DFT results

ordered Ge1.5Si1.5N4 in R3 (+0.75% biaxial strain in the (0001) plane) was studied in SCAN+rVV10, where its computed band gap equals 3.3 eV.